sapphire (Al2O3), (N_{O} + Mg_{Al}) complex, charge -1, spin 1/2, about C1 symmetry, nucleus: O with 4 Al at 1.85 to 1.98 Å, 2.63 Å from the atom with the most spin
functional: r2SCAN on HSE06 geometries
nuclear quadrupole coupling constant of ¹⁷O: 2.26 MHz
site spin magnetisation (Voronoi-cell integration): 0.035 electrons

HfZrO4 (space group Pc), Sc on Hf's site next to Y on Hf's site, polar orthorhombic phase, Hf and Zr in alternate (001) planes, charge -1, spin 1/2, about C1 symmetry, nucleus: O with 2 Hf at 2.05 to 2.13 Å and 1 Zr at 2.17 Å, 4.96 Å from the atom with the most spin
functional: r2SCAN on HSE06 geometries
remark: this charge is never the stable one
nuclear quadrupole coupling constant of ¹⁷O: 0.93 MHz
site spin magnetisation (Voronoi-cell integration): 0.038 electrons

m-HfO2, (H_{i} + Sc_{Hf}) complex, charge +1, spin 1/2, about C1 symmetry, nucleus: O with 1 H at 1.84 Å, 2 Hf at 2.05 to 2.18 Å and 1 Sc at 2.11 Å, 2.69 Å from the atom with the most spin
functional: r2SCAN on HSE06 geometries
nuclear quadrupole coupling constant of ¹⁷O: -1.43 MHz
site spin magnetisation (Voronoi-cell integration): 0.098 electrons